First-principles data

Formula  Space group  System  Method  Remark  Result
gaseous CH3NC(CH3)NH  -  -  ωB97M-V//ωB97X-D3(BJ)  not checked against measurements  adiabatic electron affinity 1.89 eV
amorphous In-Zn oxide (In:Zn = 2:1)  -  Zn atom (bonded to 5 O; 2.59 Å from the defect) at interstitial H (charge -1; as a hydroxyl; nearest metals Zn at 2.5 Å, Zn at 2.6 Å, In at 2.6 Å, In at 2.6 Å and In at 2.8 Å)  LAK on r2SCAN geometries  such values missed their lab check; a learned potential made the glass; it may ionize in a larger cell; metals trap two of the electrons, and in HSE06 such forms are almost never as stable as charge +1; includes a lasting rearrangement of the glass  QCC C_Q for Zn-67 -3.1 MHz
Al substituting for Ni at the Σ3 (111)[1-10] symmetric tilt grain boundary in CsCl-type NiAl  -  one antisite atom per 0.57 nm²  RPBE  not checked against measurements  energy change on moving the solute from a substitutional site in bulk NiAl to the most stable segregation site -0.69 eV
theta-alumina  -  aluminum–oxygen divacancy, charge 0, spin 1/2, on the Al site with 4 O at a mean 1.77 Å and the O site with 3 Al at a mean 1.83 Å, about Cs symmetry, nucleus: Al with 4 O at 1.73 to 1.80 Å, 3.21 Å from the atom with the most spin  r2SCAN on HSE06 geometries  the sign means little, as η is near 1  ²⁷Al CQ -5.10 MHz
H-covered Si(001)-2×1  -  reaction SiH3(g) + H* → SiH4(g) (abstraction by a radical) at a surface Ge atom next to Ge, 2.36 nm² cell  r2SCAN+rVV10  this method missed its lab check on barriers  Ea (relative to the adsorbed state) 0.17 eV; ETS − E(separated reactants) -0.03 eV; reverse barrier from the adsorbed products 0.96 eV; overall energy barrier including desorption (largest rise from any state to a later one) 0.22 eV
Os2B3  P63/mmc, no. 194  DFT-r2SCAN optimised crystal structure  HSE06 + Boltzmann transport with a constant mean free path  the same calculation in r2SCAN missed its lab check  apparent Hall density at T = 295 K based on the magnitude of the average RH 2.15 ×10²² cm⁻³; 295 K Hall mobility per nm of MFP 1.83 cm²/(V s)
reaction Nb(CH3)3Cl2(g) + Si3H8(g) → NbSi2(s) + SiCl2(g) + 5/2 H2(g) + 3 CH4(g)  -  -  r2SCAN+rVV10//rev-vdW-DF2  this method missed its lab check, putting depositions too far uphill  ZPE-uncorrected reaction energy (electronic energies only) -3.28 eV; Gibbs free energy of reaction at 200 °C and 1 bar partial pressure of each gas -5.37 eV; Gibbs free energy of reaction at 300 °C and 1 bar partial pressure of each gas -5.81 eV; Gibbs free energy of reaction at 400 °C and 1 bar partial pressure of each gas -6.24 eV
β-silicon nitride  -  complex formed by a Mg-on-Si substitution and an O-on-N substitution, charge +1, spin 1, on the N site with 3 Si at a mean 1.74 Å, about C1 symmetry, nucleus: N with 2 Si at 1.73 to 1.74 Å and 1 Mg at 2.01 Å, 3.09 Å from the atom with the most spin  HSE06  -  isotropic hyperfine parameter A_iso of ¹⁴N 10.5 MHz; b(¹⁴N) in A∥ = a + 2b 16.8 MHz; quadrupolar coupling constant CQ for nitrogen-14 4.42 MHz; asymmetry of the EFG tensor 0.66; spin-up minus spin-down electron count in the atom's Voronoi cell 0.707 electrons; local s-channel spin population (PAW-sphere projection) 0.016 electrons
HNEtMe adsorbed on Si(100)-(2×1), with one Cl on each dimer atom  -  adsorbed without dissociation, 0.85/nm²  r2SCAN+rVV10  -  Bader net charge on the adsorbed molecule or its fragments 0.02 e; adsorption-induced vacuum level shift -0.33 eV
Mo  Im-3m  N migration by the interstitial mechanism, at the highest saddle for diffusion in three dimensions, N next to 4 Mo  r²SCAN  rough, from a coarse k-mesh  relaxation volume 9.1 Å³
amorphous SiO2 surface with 1.4 free OH/nm²  -  etch step (*O)3Si(OH) + HF(g) + HF(g) → (*O)3SiF + HF(g) + H2O(g) (HF replacing OH, with a second HF as the proton's relay), four-coordinate Si site, Si-O = 1.62/1.64/1.64/1.66 Å in the initial state, 1.62 Å bond dissociates, 1.45 nm² periodic cell  r2SCAN+rVV10  not checked against measurements; one patch of a glass that a learned potential made; one site of one small amorphous model; the surface is metastable, as it has a lower form  co-adsorption energy of the two reactant molecules (negative if bound) -1.04 eV
SiO2 on Si(001) under 1.5% biaxial tension  -  Si atom (bonded to 4 Si at 2.36 to 2.43 Å; 0.5 Å into the Si from the interface) in a stack  HSE06 ΔSCF  atoms' shifts narrowly missed their lab check; one small model of the interface; the frozen core made Si's shifts 12% too large in test molecules  Si 2p chemical shift from the average binding energy in the bulk-like region of the elemental Si 0.07 eV